Computed values

parallel bilayer of MoS2 with its upper layer shifted 1/6 of the cell's long diagonal from AbA AbA stacking, at +2% biaxial strain, sites lettered from the bottom, anions in capitals, AbA BcB is at 1/3 by r2SCAN+rVV10 (remark: not checked against measurements) → total energy referenced to the AbA BcB-stacked structure 46.78 meV per unit cell, interlayer spacing d (between the facing atomic planes) 3.449 Å, potential step ΔV (upper minus lower vacuum) -9.6 mV
AbA AbA-stacked WSe2 bilayer at 0° twist, at -1% biaxial strain, sites lettered from the bottom, anions in capitals by r2SCAN+rVV10 (remark: not checked against measurements) → total energy referenced to the AbA BcB-stacked structure 66.57 meV per unit cell, interlayer spacing d (between the facing atomic planes) 3.872 Å